* substitutional As on the Ga site near the interface of Al2O3 on cation-terminated In0.5Ga0.5As(001), 0.6 Å into the In0.5Ga0.5As from interface 1, its upper cation-terminated (001) face against Al2O3: r2SCAN (remark: one site in one model; one charge is only metastable; the same calculation in HSE06 missed its lab check) E_t − E_v (+2/+1), In0.5Ga0.5As 0.21 eV, E_t − E_v (+1/0), In0.5Ga0.5As -0.01 eV, E_t − E_v (0/-1), In0.5Ga0.5As 1.39 eV